First-principles data

Task: estimate the r2SCAN+rVV10 result for GaSbO3 [R-3, no. 148].
Answer: mean on site force constant (Ga) 292 N/m, mean on site force constant (Sb) 343 N/m and mean on site force constant (O) 226 N/m

Q: What does r2SCAN+rVV10 give for In2AsP [I-42d]?
A: The isochoric specific heat at 298 K is 0.275 J/(g K).